Computed values

## dissociation step *CCHCHC(C)C → *CCHCHCC + *C on the (10-15) facet of Ru
harmonic transition-state theory on r2SCAN+rVV10//rev-vdW-DF2 results
remark: the same calculation in rev-vdW-DF2 missed its lab check on barriers
log10 of the forward rate constant in s⁻¹ at 200 °C: 1.9
log10 of the forward rate constant in s⁻¹ at 300 °C: 3.9
log10 of the forward rate constant in s⁻¹ at 400 °C: 5.4
common logarithm of the rate constant of the back reaction in s⁻¹ per site, at 300 °C and unit coverages: -6.2

## the reaction HCO* → CH* + O* on Ir(211)
harmonic transition-state theory on RPBE//rev-vdW-DF2 results
log10 of the forward rate constant in s⁻¹ at 200 °C: -1.9
log10 of the forward rate constant in s⁻¹ at 300 °C: 0.6
log10 of the forward rate constant in s⁻¹ at 400 °C: 2.4
common logarithm of the rate constant of the back reaction in s⁻¹ per site, at 300 °C and unit coverages: -1.9

## the reaction CH2CCHCCH2* + O* → CH2CCHCCH* + OH* on Mo(111)
harmonic transition-state theory on r2SCAN+rVV10//rev-vdW-DF2 results
remark: the same calculation in rev-vdW-DF2 missed its lab check on barriers
common logarithm of the rate constant of the forward reaction in s⁻¹ per site, at 200 °C and unit coverages: 2.0
common logarithm of the rate constant of the forward reaction in s⁻¹ per site, at 300 °C and unit coverages: 4.0
common logarithm of the rate constant of the forward reaction in s⁻¹ per site, at 400 °C and unit coverages: 5.4
common logarithm of the rate constant of the back reaction in s⁻¹ per site, at 300 °C and unit coverages: 5.1

## dissociation of adsorbed PFO into adsorbed PF and O on Rh(111)
harmonic transition-state theory on optB88-vdW//rev-vdW-DF2 results
remark: the same calculation in rev-vdW-DF2 missed its lab check on barriers
log10 of the forward rate constant in s⁻¹ at 200 °C: -1.3
log10 of the forward rate constant in s⁻¹ at 300 °C: 1.2
log10 of the forward rate constant in s⁻¹ at 400 °C: 2.9
common logarithm of the rate constant of the back reaction in s⁻¹ per site, at 300 °C and unit coverages: 2.1